Nb4C2NCl2 (P-3m1), spin-orbit: if heavy
functional: r2SCAN with the coupling to phonons
electronic heat capacity coefficient calculated with r2SCAN, after any correction for spin-orbit interaction: 15.80 mJ/(mol K²)